Calculated properties

Compound; Symmetry; System; Functional; Calculated band gap [eV]
trigonal Zn3S2Te; #156; +2% biaxial strain in the (0001) plane; PBEsol; 0.39
hexagonal MoVP2I2; #187; -; LDA+U; 0.00